{"formula": "single Li atom on freestanding 1T-ZrS2 monolayer with one S vacancy in the top S layer", "case": "where it lands from below", "xc": "r2SCAN+rVV10", "remark": "this method missed its lab check", "height above the sheet's mid-plane [Å]": -2.57}
{"formula": "Ni adatom on a free-standing 1H-MoS2 monolayer with a single top-side S vacancy, biaxially stretched by 4%", "case": "at the transition state for passing through", "xc": "r2SCAN+rVV10", "height above the sheet's mid-plane [Å]": -0.09, "Bader charge of Ni [e]": 0.19, "Hirshfeld moment of Ni [μB]": 0.16, "net spin moment [μB]": 2, "shortest Ni-S distance [Å]": 2.22, "shortest Ni-Mo distance [Å]": 2.30}